Relaxed structures from a DFT study of Hf on Pt's site at the 1/2⟨110⟩ 60° dislocation in Pt (Fm-3m)

They can include metastable forms and reference structures, such as a clean host or a free molecule. Learned potentials proposed many of the starting structures, and made any amorphous part.

The defect in the dipole's cell (HfPt629), relaxed in PBEsol with the first 426 atoms held:
630
Lattice="42.2779 0 -0.6929 1.1936 27.1104 0.6847 0 0 8.3149" pbc="T T T"
Pt 24.826 0.915 -0.37
Pt 19.886 1.14 -0.294
Pt 26.504 3.087 -0.287
Pt 14.929 1.365 -0.198
Pt 28.166 5.28 -0.194
Pt 23.306 5.441 -0.23
Pt 25.012 7.633 -0.173
Pt 39.349 7.726 -0.17
Pt 31.406 2.979 -0.138
Pt 41.211 3.319 -0.053
Pt 33.006 5.25 -0.098
Pt 37.839 5.403 -0.083
Pt 29.799 7.508 -0.136
Pt 34.577 7.553 -0.115
Pt 26.667 9.852 -0.117
Pt 36.293 3.096 -0.031
Pt 23.578 12.271 -0.046
Pt 20.491 14.74 0.061
Pt 22.11 16.962 0.119
Pt 6.497 8.136 0.16
Pt 23.827 19.183 0.162
Pt 19.104 19.406 0.208
Pt 20.867 21.591 0.25
Pt 3.283 10.302 0.276
Pt 22.611 23.738 0.27
Pt 24.325 25.874 0.278
Pt 1.832 7.935 0.397
Pt 19.376 26.111 0.375
Pt 3.902 3.552 0.641
Pt 0.425 5.613 0.55
Pt 2.385 1.282 0.67
Pt 5.384 5.79 0.67
Pt 7.409 1.505 0.841
Pt 27.291 0.828 1.023
Pt 22.359 1.022 1.047
Pt 17.409 1.259 1.143
Pt 24.053 3.176 1.091
Pt 12.444 1.446 1.191
Pt 28.954 3.017 1.151
Pt 19.124 3.394 1.151
Pt 9.064 3.68 1.159
Pt 30.59 5.237 1.244
Pt 25.738 5.352 1.16
Pt 20.866 5.542 1.173
Pt 15.929 5.752 1.247
Pt 27.405 7.556 1.227
Pt 22.625 7.728 1.214
Pt 41.734 7.829 1.162
Pt 14.135 3.605 1.255
Pt 35.419 5.313 1.308
Pt 40.266 5.507 1.277
Pt 10.762 5.854 1.346
Pt 32.19 7.507 1.269
Pt 36.963 7.631 1.253
Pt 17.899 7.949 1.26
Pt 13.284 8.148 1.343
Pt 29.034 9.793 1.27
Pt 24.306 9.941 1.27
Pt 19.616 10.17 1.302
Pt 25.925 12.167 1.324
Pt 42.171 1.156 1.377
Pt 38.747 3.204 1.353
Pt 8.763 8.133 1.436
Pt 14.958 10.408 1.369
Pt 21.236 12.392 1.36
Pt 16.558 12.638 1.411
Pt 22.828 14.614 1.423
Pt 2.049 26.11 1.411
Pt 7.009 26.345 1.436
Pt 10.299 10.499 1.458
Pt 11.866 12.784 1.473
Pt 18.149 14.861 1.467
Pt 13.451 15.044 1.499
Pt 8.742 15.061 1.545
Pt 19.773 17.083 1.526
Pt 15.062 17.283 1.539
Pt 10.327 17.362 1.539
Pt 7.154 19.589 1.536
Pt 3.893 21.74 1.505
Pt 8.726 21.892 1.52
Pt 5.439 24.047 1.453
Pt 5.625 10.413 1.583
Pt 7.17 12.741 1.56
Pt 4.032 14.919 1.631
Pt 5.595 17.263 1.58
Pt 21.477 19.298 1.577
Pt 16.719 19.502 1.596
Pt 11.931 19.631 1.558
Pt 23.322 21.483 1.603
Pt 13.566 21.857 1.617
Pt 25.098 23.625 1.606
Pt 10.327 24.161 1.561
Pt 4.186 8.041 1.68
Pt 0.937 10.184 1.742
Pt 2.468 12.557 1.679
Pt 18.426 21.693 1.653
Pt 20.14 23.853 1.695
Pt 15.229 24.049 1.711
Pt 21.849 25.993 1.715
Pt 11.971 26.372 1.709
Pt 16.908 26.219 1.792
Pt 2.878 5.714 1.933
Pt 1.406 3.435 2.005
Pt 4.893 1.414 2.082
Pt 6.46 3.672 2.175
Pt 24.826 0.915 2.402
Pt 19.886 1.14 2.478
Pt 9.943 1.492 2.474
Pt 26.504 3.087 2.484
Pt 21.594 3.28 2.498
Pt 23.306 5.441 2.541
Pt 14.929 1.365 2.573
Pt 31.406 2.979 2.634
Pt 16.637 3.508 2.587
Pt 28.166 5.28 2.577
Pt 18.411 5.65 2.59
Pt 8.079 5.824 2.644
Pt 29.799 7.508 2.636
Pt 25.012 7.633 2.599
Pt 39.349 7.726 2.602
Pt 20.252 7.835 2.617
Pt 36.293 3.096 2.741
Pt 41.211 3.319 2.719
Pt 11.615 3.668 2.662
Pt 33.006 5.25 2.674
Pt 37.839 5.403 2.688
Pt 13.394 5.828 2.683
Pt 34.577 7.553 2.657
Pt 15.576 8.061 2.684
Pt 26.667 9.852 2.654
Pt 21.955 10.049 2.667
Pt 17.285 10.295 2.717
Pt 23.578 12.271 2.726
Pt 11.017 8.177 2.773
Pt 12.629 10.482 2.798
Pt 18.898 12.518 2.77
Pt 14.214 12.732 2.826
Pt 20.491 14.74 2.833
Pt 2.986 23.939 2.84
Pt 4.534 26.236 2.789
Pt 6.497 8.136 2.932
Pt 7.97 10.47 2.898
Pt 9.519 12.784 2.899
Pt 15.803 14.967 2.87
Pt 11.096 15.078 2.904
Pt 22.11 16.962 2.891
Pt 17.423 17.193 2.923
Pt 7.96 17.331 2.938
Pt 12.695 17.344 2.923
Pt 23.827 19.183 2.934
Pt 4.767 19.512 2.939
Pt 9.541 19.634 2.925
Pt 6.312 21.83 2.886
Pt 11.142 21.902 2.95
Pt 7.883 24.131 2.87
Pt 9.486 26.403 2.935
Pt 3.283 10.302 3.048
Pt 4.817 12.664 3.001
Pt 6.387 15.004 2.968
Pt 19.104 19.406 2.98
Pt 14.325 19.58 2.967
Pt 20.867 21.591 3.021
Pt 15.994 21.783 3.035
Pt 22.611 23.738 3.042
Pt 12.779 24.121 3.044
Pt 24.325 25.874 3.05
Pt 17.681 23.958 3.103
Pt 19.376 26.111 3.147
Pt 1.832 7.935 3.169
Pt 14.443 26.308 3.173
Pt 0.425 5.613 3.322
Pt 2.385 1.282 3.441
Pt 3.902 3.552 3.412
Pt 5.385 5.79 3.442
Pt 7.409 1.505 3.613
Pt 27.291 0.828 3.794
Pt 22.359 1.022 3.818
Pt 17.409 1.259 3.915
Pt 28.954 3.017 3.923
Pt 24.053 3.176 3.863
Pt 19.124 3.394 3.923
Pt 9.064 3.68 3.931
Pt 25.738 5.352 3.931
Pt 20.866 5.543 3.944
Pt 41.734 7.829 3.933
Pt 12.444 1.446 3.963
Pt 14.135 3.605 4.027
Pt 30.59 5.237 4.016
Pt 40.266 5.507 4.048
Pt 15.929 5.752 4.018
Pt 32.19 7.507 4.04
Pt 27.405 7.556 3.998
Pt 36.963 7.631 4.025
Pt 22.625 7.728 3.986
Pt 17.9 7.949 4.032
Pt 29.034 9.793 4.042
Pt 24.306 9.941 4.042
Pt 42.171 1.156 4.149
Pt 38.747 3.204 4.125
Pt 35.419 5.313 4.079
Pt 10.763 5.854 4.118
Pt 13.284 8.148 4.114
Pt 19.616 10.17 4.074
Pt 14.958 10.408 4.14
Pt 25.925 12.167 4.095
Pt 21.236 12.392 4.132
Pt 8.763 8.133 4.208
Pt 10.299 10.499 4.23
Pt 16.558 12.638 4.183
Pt 11.866 12.784 4.245
Pt 22.828 14.614 4.195
Pt 18.149 14.861 4.239
Pt 5.439 24.047 4.225
Pt 2.049 26.11 4.182
Pt 7.009 26.345 4.208
Pt 7.17 12.741 4.331
Pt 13.451 15.044 4.271
Pt 8.742 15.061 4.316
Pt 19.773 17.083 4.298
Pt 15.062 17.283 4.311
Pt 10.327 17.362 4.311
Pt 21.477 19.298 4.349
Pt 7.153 19.589 4.308
Pt 11.931 19.631 4.33
Pt 3.893 21.74 4.277
Pt 8.726 21.892 4.292
Pt 10.327 24.161 4.332
Pt 5.625 10.413 4.355
Pt 2.468 12.557 4.45
Pt 4.032 14.919 4.403
Pt 5.595 17.263 4.352
Pt 16.719 19.502 4.367
Pt 23.322 21.483 4.375
Pt 18.426 21.693 4.425
Pt 13.566 21.857 4.389
Pt 25.097 23.625 4.377
Pt 4.186 8.041 4.452
Pt 0.937 10.184 4.514
Pt 20.14 23.853 4.467
Pt 15.229 24.049 4.482
Pt 21.849 25.992 4.487
Pt 11.971 26.372 4.48
Pt 16.908 26.219 4.564
Pt 2.878 5.714 4.705
Pt 1.406 3.435 4.777
Pt 4.894 1.414 4.854
Pt 6.46 3.672 4.947
Pt 24.826 0.915 5.174
Pt 19.886 1.14 5.25
Pt 9.943 1.492 5.246
Pt 14.929 1.365 5.345
Pt 26.504 3.087 5.256
Pt 21.594 3.28 5.27
Pt 28.166 5.28 5.349
Pt 23.306 5.441 5.313
Pt 31.406 2.979 5.406
Pt 16.638 3.508 5.359
Pt 11.615 3.668 5.433
Pt 33.006 5.25 5.445
Pt 18.412 5.65 5.362
Pt 8.079 5.824 5.416
Pt 29.799 7.508 5.408
Pt 25.012 7.633 5.37
Pt 34.577 7.553 5.428
Pt 39.349 7.726 5.373
Pt 20.252 7.835 5.389
Pt 26.667 9.852 5.426
Pt 21.955 10.049 5.439
Pt 36.293 3.096 5.513
Pt 41.211 3.319 5.491
Pt 37.839 5.403 5.46
Pt 13.394 5.828 5.455
Pt 15.576 8.061 5.456
Pt 11.017 8.177 5.545
Pt 17.285 10.295 5.489
Pt 23.578 12.271 5.498
Pt 18.898 12.518 5.542
Pt 12.629 10.482 5.569
Pt 14.214 12.732 5.597
Pt 20.491 14.74 5.604
Pt 15.803 14.967 5.641
Pt 2.986 23.939 5.612
Pt 7.883 24.131 5.642
Pt 4.534 26.236 5.56
Pt 6.497 8.136 5.703
Pt 7.97 10.47 5.67
Pt 9.519 12.784 5.67
Pt 6.387 15.004 5.739
Pt 11.096 15.078 5.675
Pt 22.11 16.962 5.663
Pt 17.423 17.193 5.695
Pt 7.96 17.331 5.71
Pt 12.695 17.344 5.695
Pt 23.827 19.183 5.705
Pt 4.767 19.512 5.711
Pt 9.541 19.634 5.697
Pt 14.325 19.58 5.739
Pt 6.312 21.83 5.658
Pt 11.142 21.902 5.722
Pt 9.486 26.403 5.706
Pt 3.283 10.302 5.819
Pt 4.817 12.664 5.772
Pt 19.104 19.406 5.751
Pt 20.867 21.591 5.793
Pt 15.994 21.783 5.807
Pt 22.61 23.738 5.813
Pt 12.779 24.121 5.815
Pt 24.325 25.874 5.822
Pt 1.832 7.935 5.94
Pt 17.68 23.958 5.875
Pt 19.376 26.111 5.919
Pt 14.443 26.308 5.944
Pt 0.425 5.613 6.093
Pt 2.385 1.282 6.213
Pt 3.902 3.552 6.184
Pt 5.385 5.79 6.213
Pt 7.409 1.505 6.384
Pt 27.291 0.828 6.566
Pt 22.359 1.022 6.59
Pt 24.053 3.176 6.634
Pt 17.409 1.259 6.687
Pt 12.444 1.446 6.735
Pt 28.954 3.017 6.695
Pt 19.124 3.394 6.695
Pt 9.064 3.68 6.702
Pt 25.738 5.352 6.703
Pt 20.866 5.543 6.716
Pt 41.734 7.829 6.705
Pt 14.135 3.605 6.798
Pt 30.59 5.237 6.788
Pt 40.266 5.507 6.82
Pt 15.929 5.752 6.79
Pt 32.19 7.507 6.812
Pt 27.405 7.556 6.77
Pt 36.963 7.631 6.797
Pt 22.625 7.728 6.758
Pt 17.9 7.949 6.803
Pt 29.034 9.793 6.814
Pt 24.306 9.941 6.814
Pt 19.616 10.17 6.846
Pt 42.171 1.156 6.921
Pt 38.747 3.204 6.897
Pt 35.419 5.313 6.851
Pt 10.762 5.854 6.889
Pt 13.284 8.148 6.886
Pt 14.958 10.408 6.912
Pt 25.925 12.167 6.867
Pt 21.236 12.392 6.904
Pt 8.763 8.133 6.98
Pt 10.299 10.499 7.002
Pt 16.558 12.638 6.954
Pt 11.866 12.784 7.017
Pt 22.828 14.614 6.966
Pt 18.149 14.861 7.011
Pt 13.451 15.044 7.042
Pt 3.893 21.74 7.048
Pt 5.439 24.047 6.996
Pt 2.049 26.11 6.954
Pt 7.009 26.345 6.979
Pt 5.625 10.413 7.126
Pt 7.17 12.741 7.103
Pt 8.742 15.061 7.088
Pt 19.773 17.083 7.07
Pt 5.595 17.263 7.123
Pt 15.062 17.283 7.083
Pt 10.327 17.362 7.083
Pt 21.477 19.298 7.12
Pt 16.719 19.502 7.139
Pt 7.153 19.589 7.08
Pt 11.931 19.631 7.101
Pt 23.322 21.483 7.147
Pt 8.726 21.892 7.063
Pt 25.097 23.625 7.149
Pt 10.327 24.161 7.104
Pt 4.186 8.041 7.224
Pt 2.468 12.557 7.222
Pt 4.032 14.919 7.174
Pt 18.426 21.693 7.196
Pt 13.566 21.857 7.16
Pt 20.14 23.853 7.239
Pt 0.937 10.184 7.286
Pt 15.229 24.049 7.254
Pt 21.849 25.992 7.259
Pt 16.908 26.219 7.336
Pt 11.971 26.372 7.252
Pt 1.406 3.435 7.549
Pt 2.878 5.714 7.477
Pt 4.893 1.414 7.625
Pt 6.46 3.672 7.718
Pt 9.943 1.492 8.018
Pt 21.594 3.28 8.042
Pt 16.637 3.508 8.131
Pt 18.411 5.65 8.134
Pt 11.615 3.668 8.205
Pt 8.079 5.824 8.187
Pt 13.393 5.828 8.227
Pt 20.252 7.835 8.16
Pt 15.576 8.061 8.227
Pt 21.955 10.049 8.211
Pt 11.017 8.177 8.317
Pt 17.285 10.295 8.261
Pt 12.629 10.482 8.341
Pt 18.898 12.518 8.314
Pt 4.533 26.236 8.332
Pt 7.97 10.47 8.442
Pt 14.214 12.732 8.369
Pt 9.519 12.784 8.442
Pt 15.803 14.967 8.413
Pt 11.096 15.078 8.447
Pt 6.312 21.83 8.429
Pt 2.986 23.939 8.384
Pt 7.883 24.131 8.414
Pt 4.817 12.664 8.544
Pt 6.387 15.004 8.511
Pt 17.423 17.193 8.467
Pt 7.96 17.331 8.482
Pt 12.695 17.344 8.467
Pt 4.767 19.512 8.483
Pt 9.541 19.634 8.468
Pt 14.325 19.58 8.511
Pt 11.142 21.902 8.493
Pt 9.485 26.403 8.478
Pt 15.994 21.783 8.578
Pt 17.68 23.958 8.647
Pt 12.779 24.121 8.587
Pt 14.443 26.308 8.716
Pt 29.755 0.777 -0.316
Pt 40.86 10.07 -0.259
Pt 42.398 12.438 -0.329
Pt 36.132 9.883 -0.155
Pt 37.693 12.222 -0.198
Pt 39.259 14.572 -0.235
Pt 34.73 0.791 -0.055
Pt 31.404 9.775 -0.114
Pt 28.278 12.091 -0.073
Pt 32.989 12.084 -0.113
Pt 34.563 14.432 -0.119
Pt 36.11 16.773 -0.125
Pt 39.679 1.024 0.016
Pt 29.866 14.347 -0.04
Pt 25.17 14.495 0.014
Pt 31.437 16.632 -0.012
Pt 32.977 18.986 0.033
Pt 26.77 16.724 0.063
Pt 28.441 18.983 0.103
Pt 30.924 21.268 0.125
Pt 25.805 21.382 0.184
Pt 27.599 23.532 0.192
Pt 32.641 23.485 0.21
Pt 29.287 25.694 0.241
Pt 36.147 21.356 0.253
Pt 34.293 25.677 0.418
Pt 37.785 23.55 0.71
Pt 42.79 23.824 0.786
Pt 39.338 25.838 0.75
Pt 41.304 21.528 0.873
Pt 40.047 12.316 1.128
Pt 41.609 14.691 1.077
Pt 39.961 19.196 1.074
Pt 32.239 0.765 1.183
Pt 38.497 9.961 1.186
Pt 35.34 12.144 1.237
Pt 36.913 14.457 1.225
Pt 38.462 16.812 1.186
Pt 33.854 3.011 1.311
Pt 33.769 9.814 1.259
Pt 30.636 12.059 1.296
Pt 32.217 14.358 1.311
Pt 33.769 16.681 1.331
Pt 35.28 19.034 1.322
Pt 37.201 0.896 1.402
Pt 27.516 14.401 1.374
Pt 29.099 16.647 1.413
Pt 24.44 16.836 1.479
Pt 30.689 18.947 1.478
Pt 26.146 19.069 1.522
Pt 28.345 21.307 1.539
Pt 33.578 21.306 1.5
Pt 2.394 19.42 1.596
Pt 30.117 23.476 1.559
Pt 26.804 25.77 1.633
Pt 0.881 17.065 1.698
Pt 35.197 23.523 1.731
Pt 31.777 25.671 1.67
Pt 36.832 25.709 2.045
Pt 41.828 25.977 2.13
Pt 38.811 21.406 2.212
Pt 40.299 23.682 2.187
Pt 42.397 12.436 2.443
Pt 42.319 19.312 2.355
Pt 29.754 0.78 2.456
Pt 40.859 10.068 2.513
Pt 39.262 14.564 2.536
Pt 40.81 16.941 2.476
Pt 36.13 9.875 2.619
Pt 37.698 12.194 2.578
Pt 37.577 19.072 2.605
Pt 34.731 0.792 2.717
Pt 31.403 9.779 2.657
Pt 28.28 12.092 2.698
Pt 32.989 12.084 2.659
Pt 29.866 14.349 2.732
Pt 34.564 14.41 2.657
Pt 36.109 16.737 2.657
Pt 39.677 1.022 2.787
Pt 25.169 14.494 2.785
Pt 31.432 16.633 2.76
Pt 26.766 16.72 2.835
Pt 32.993 18.994 2.79
Pt 28.418 18.983 2.88
Pt 30.965 21.279 2.89
Pt 1.469 21.645 2.921
Pt 3.235 17.172 3.016
Pt 25.811 21.381 2.954
Pt 36.154 21.368 3.008
Pt 27.601 23.532 2.963
Pt 32.647 23.482 2.971
Pt 29.285 25.695 3.012
Pt 1.68 14.811 3.084
Pt 34.289 25.69 3.188
Pt 37.774 23.54 3.487
Pt 39.329 25.831 3.522
Pt 41.313 21.524 3.641
Pt 42.791 23.824 3.558
Pt 41.609 14.691 3.848
Pt 39.943 19.196 3.813
Pt 40.048 12.317 3.902
Pt 32.24 0.764 3.958
Pt 33.769 9.814 4.032
Pt 38.497 9.962 3.963
Pt 35.341 12.145 4.012
Pt 36.913 14.469 3.984
Pt 38.458 16.823 3.957
Pt 33.853 3.011 4.083
Pt 30.636 12.06 4.069
Pt 27.516 14.401 4.146
Pt 32.218 14.362 4.085
Pt 33.768 16.693 4.098
Pt 35.266 19.069 4.141
Pt 37.201 0.896 4.173
Pt 29.099 16.648 4.187
Pt 30.694 18.947 4.206
Pt 24.44 16.836 4.252
Pt 26.147 19.07 4.296
Pt 28.342 21.308 4.312
Pt 33.575 21.313 4.282
Pt 30.116 23.477 4.329
Pt 2.393 19.419 4.371
Pt 31.775 25.675 4.436
Pt 26.803 25.771 4.405
Pt 0.881 17.064 4.472
Pt 35.172 23.533 4.499
Pt 36.83 25.706 4.816
Pt 41.831 25.981 4.9
Pt 38.848 21.409 4.983
Pt 40.312 23.689 4.956
Pt 42.295 19.314 5.126
Pt 29.756 0.777 5.229
Pt 42.398 12.438 5.215
Pt 40.807 16.95 5.245
Pt 40.86 10.07 5.285
Pt 39.26 14.575 5.306
Pt 31.404 9.776 5.427
Pt 36.132 9.883 5.392
Pt 32.989 12.086 5.43
Pt 37.693 12.224 5.351
Pt 34.563 14.434 5.431
Pt 36.101 16.788 5.436
Pt 37.585 19.09 5.373
Pt 34.731 0.791 5.488
Pt 28.277 12.091 5.469
Pt 29.866 14.347 5.503
Pt 31.439 16.635 5.533
Pt 39.678 1.024 5.559
Pt 25.17 14.496 5.557
Pt 26.77 16.725 5.607
Pt 32.976 18.996 5.569
Pt 28.442 18.985 5.653
Pt 30.919 21.269 5.658
Pt 25.804 21.382 5.725
Pt 36.191 21.397 5.742
Pt 1.469 21.641 5.694
Pt 27.599 23.532 5.734
Pt 32.636 23.49 5.736
Pt 3.235 17.172 5.788
Pt 29.286 25.694 5.784
Pt 1.68 14.811 5.856
Pt 34.294 25.68 5.967
Pt 37.801 23.553 6.263
Pt 42.793 23.824 6.33
Pt 39.337 25.839 6.293
Pt 41.309 21.526 6.418
Pt 41.608 14.694 6.62
Pt 39.927 19.203 6.599
Pt 32.24 0.761 6.728
Pt 38.496 9.969 6.732
Pt 40.048 12.322 6.671
Pt 38.467 16.825 6.724
Pt 33.769 9.815 6.802
Pt 30.63 12.05 6.84
Pt 35.339 12.157 6.782
Pt 36.907 14.503 6.76
Pt 37.201 0.896 6.945
Pt 33.853 3.01 6.855
Pt 32.21 14.345 6.855
Pt 27.516 14.402 6.918
Pt 33.775 16.72 6.874
Hf 35.281 19.14 6.895
Pt 29.103 16.648 6.957
Pt 24.442 16.837 7.023
Pt 30.715 18.943 6.999
Pt 33.466 21.303 7.047
Pt 26.149 19.071 7.066
Pt 2.389 19.419 7.141
Pt 28.328 21.306 7.083
Pt 30.116 23.474 7.102
Pt 0.879 17.066 7.242
Pt 31.778 25.668 7.212
Pt 26.804 25.77 7.177
Pt 35.188 23.506 7.274
Pt 36.829 25.706 7.587
Pt 40.307 23.686 7.731
Pt 41.832 25.979 7.673
Pt 38.81 21.409 7.76
Pt 42.296 19.315 7.895
Pt 40.808 16.948 8.02
Pt 37.604 19.063 8.148
Pt 1.467 21.642 8.465
Pt 1.679 14.811 8.627
Pt 3.235 17.172 8.559
